Simulation summary

Ge4SOSeTe (space group Pm, no. 6) | optB86b-vdW (remark: doubtful: the cell and its end members may not have kept one structure) | energy of mixing from Ge4S2SeTe and Ge4O2SeTe in the Pm structure 33.55 meV/atom